| Crystal | Space group | Theory | d_NN(Si–O) [Å] | d_NN(Fe–O) [Å] | d_NN(Li–O) [Å] |
|---|---|---|---|---|---|
| Li2Fe2SiO6 | C222, No. 21 | r2SCAN+U | 1.62 | 1.85 | 2.01 |